Computed values

Calculations on a complex of a gallium substitutional on indium and a nitrogen substitutional on oxygen in bixbyite indium oxide (Ia3̄) (S = 1/2 center of charge +2 and roughly C1 symmetry, on the In site coordinated by 6 O at 2.19 Å on average) with PBEsol on HSE06 geometries yield a total spin-up minus spin-down population of the Ga atoms of 0.00 electrons, a total spin-up minus spin-down population of the In atoms of 0.03 electrons, a total spin-up minus spin-down population of the N atoms of 0.64 electrons and a total spin-up minus spin-down population of the O atoms of 0.32 electrons.

Calculations on a complex of a nitrogen substitutional on oxygen and a tin substitutional on gallium in monoclinic gallium oxide (defect charge +1, electron spin 1/2, Ga site with 6 bonds to O averaging 2.00 Å plus O site with 3 bonds to Ga averaging 1.87 Å, symmetry close to Cs) with PBEsol on HSE06 geometries yield a total spin-up minus spin-down population of the Ga atoms of 0.00 electrons, a total spin-up minus spin-down population of the N atoms of 0.78 electrons, a total spin-up minus spin-down population of the O atoms of 0.23 electrons and a total spin-up minus spin-down population of the Sn atoms of 0.00 electrons.